When cubic BaZn [Pm3̄m] is calculated with HSE06 hybrid DFT, the computed E_gap is 0.0 eV.
When antiperovskite Ti₃InN (-2% biaxial strain in the (001) plane) is calculated with r2SCAN+D3(BJ)-ATM+SOC (remark: doubtful), the strain energy is -3.680 meV atom⁻¹.
When cubic Li₃Tl [Fm3̄m] (at 3 GPa) is calculated with r2SCAN+D3(BJ), the average DOS within approximately ±0.2 eV of the Fermi level is 0.333 states/eV per atom and the mean magnitude of the group velocity on the Fermi surface is 9.623 10⁵ m/s.
When orthorhombic TiNb₂Sn [Ama2] is calculated with SevenNet-0 (machine-learned potential), the formation energy per atom is -0.3 eV atom⁻¹.
When cubic ordered MgS₀.₂₅Se₀.₇₅ [Pm3̄m] (-1% uniaxial strain along [001]) is calculated with r2SCAN meta-GGA, the atomic volume is 20 Å³/atom.
We ran DFT-LDA on tetragonal Na₃ReO₄ [I4̄2m] (remark: without LO-TO splitting) and found that its highest optical phonon frequency at Γ is 880 1/cm.
When YAg3P [P4mm] is calculated with r2SCAN meta-GGA, the lattice parameter a is 3.950 Å, the unit-cell edge length c is 6.324 Å, the calculated density is 7.462 g/cc, the nearest-neighbor distance averaged over all atoms is 2.672 Å and the avg. NN distance (Ag) is 2.661 Å.
When alpha-AgGaO2 [R-3m] is calculated with PBEsol on HSE06 bands with spin–orbit coupling, the μn (directional avg., T = 300 K) is 253.8 cm² V⁻¹ s⁻¹, the μn (⊥ c, T = 300 K) is 196.1 cm² V⁻¹ s⁻¹, the c-axis component of the electron mobility tensor at 300 K is 369.4 cm² V⁻¹ s⁻¹, the directionally averaged electron mobility in the plane of the applied strain at T = 300 K is 196.1 cm² V⁻¹ s⁻¹, the electron mobility perpendicular to the strained plane at 300 K is 369.4 cm² V⁻¹ s⁻¹ and the μh (300 K, directional average) is 27.05 cm² V⁻¹ s⁻¹.
When tetragonal Sc₂SbSe [P4/mmm] is calculated with MACE-MPA-0 (machine-learned potential), the formation energy per atom is -1.3 eV atom⁻¹.
When InGaAl3Sb5 [R3m] is calculated with r2SCAN+D3(BJ), the average electron effective mass is 0.07 m₀.
When monoclinic ordered Cs₀.₂₅Rb₀.₂₅K₀.₅CdAs [C2/m] (+2.4% uniaxial strain along [001], other dimensions held) is calculated with HSE06 hybrid DFT, the computed minimum direct energy gap is 0.365 eV.
We ran r2SCAN meta-GGA on tetragonal Y₄FeRuNi₂ [I4/mmm] (-1.5% biaxial strain in the (110) plane) (remark: without LO-TO splitting) and found that its highest optical phonon frequency at Γ is 226 1/cm.
When Mn2AlB2 MAB phase [Cmmm] (+3% biaxial strain in the (001) plane, other dimensions held) is calculated with PBEsol+DMFT, the largest screened d-shell local moment in the paramagnetic phase is 0.568 μ_B, the largest instantaneous d-shell moment m_inst is 1.932 μ_B and the quasiparticle mass enhancement is 1.740.
When orthorhombic ordered YPd₂Sn₀.₅Si₁.₅ [Amm2] is calculated with r2SCAN meta-GGA, the computed E_gap is 0.0 eV.
When Na3BaCa2P2Sb [Amm2] is calculated with GGA-PBEsol, the directional harmonic mean hole mass ⟨1/mh*⟩⁻¹ is 0.389 m₀, the arithmetic mean of the Voigt and Reuss shear moduli is 26.32 GPa, the aggregate Young's modulus Y (VRH) is 64.17 GPa, the highest phonon frequency at q = 0 for the cell used in the calculation is 240.8 1/cm, the energy of mixing ΔE_mix (reference states: Na₃Ba₃P₂Sb and Na₃Ca₃P₂Sb, both in space group P6̄2m) is 9.793 meV atom⁻¹ and the Poisson's ratio (Voigt–Reuss–Hill average) is 0.219.
When monoclinic ordered MgHf₀.₅Zr₀.₅N₂ [P2/m] is calculated with MS-PBEl (remark: doubtful), the average electron effective mass is 0.36 m₀.